Calculated properties

C6H13ClN2 (space group Cmc2_1) / r²SCAN+rVV10 / compression modulus 14 GPa
SrCaAuBi (space group F-43m) / r²SCAN+rVV10 / compression modulus 44 GPa
LaTiIr2Al (space group I-4m2) / DFT-r2SCAN / compression modulus 141 GPa
LiCrGe2O6 (space group C2/c) / r²SCAN+U / compression modulus 117 GPa
Ga3AlO6 (space group P-1) / DFT-r2SCAN / compression modulus 188 GPa
HfTi3Mn8 (space group P3m1) / DFT-r2SCAN / compression modulus 88 GPa
Mg6AgIn (space group P-6m2) / DFT-r2SCAN / compression modulus 48 GPa
MgNi2AsO6 (space group P1) / r²SCAN+U / compression modulus 188 GPa
CuTa2S4 (space group P3m1) / r²SCAN+rVV10 / compression modulus 73 GPa
HfZr4C4 (space group I4/m) / DFT-r2SCAN / compression modulus 191 GPa
K3NaTh2O6 (space group C2/c) / DFT-r2SCAN / compression modulus 63 GPa
La2CoAgGa (space group P2_1/m) / DFT-r2SCAN / compression modulus 39 GPa
Rh5PtGa6 (space group Immm) / DFT-r2SCAN / compression modulus 206 GPa
Ca2PdPt3Ga4 (space group P-4m2) / DFT-r2SCAN / compression modulus 107 GPa
La4Mg3Ir2 (space group P2/m) / DFT-r2SCAN / compression modulus 42 GPa
SrAg2SiSe4 (space group I222) / r²SCAN+rVV10 / compression modulus 47 GPa
Ba5BiP2 (space group I4/mcm) / r²SCAN+rVV10 / compression modulus 29 GPa
TiNb2Zn (space group P4mm) / DFT-r2SCAN / compression modulus 133 GPa
NaEu(C2O4)(SO3)·3H2O (space group P-1) / r²SCAN+rVV10 / compression modulus 37 GPa
Ir2CrAl (space group I4/mmm) / DFT-r2SCAN / compression modulus 251 GPa
Sm2RuGe2 (space group C2/m) / DFT-r2SCAN / compression modulus 94 GPa
V6WMn2 (space group C2/m) / DFT-r2SCAN / compression modulus 233 GPa
LiEu4(CN2)3I3 (space group P63/mmc) / DFT-r2SCAN / compression modulus 47 GPa
Sc2MoO6 (space group P42/mnm) / DFT-r2SCAN / compression modulus 196 GPa
K2ZnP4O12 (space group Cc) / DFT-r2SCAN / compression modulus 42 GPa
RbCu4S3 (space group P4/mmm) / DFT-r2SCAN / compression modulus 51 GPa
Zr2Cu2Sn (space group Cmmm) / DFT-r2SCAN / compression modulus 122 GPa
Sr2Pd6BP (space group R-3m) / DFT-r2SCAN / compression modulus 112 GPa
Co(NO3)2·2H2O (space group P21/c) / r²SCAN+U+rVV10 / compression modulus 29 GPa
MgTi2Ga2 (space group P4/mbm) / DFT-r2SCAN / compression modulus 105 GPa
Ti2Ni9In (space group P4/mmm) / DFT-r2SCAN / compression modulus 199 GPa
LiGaCl4 (space group P2_1/c) / DFT-r2SCAN / compression modulus 10 GPa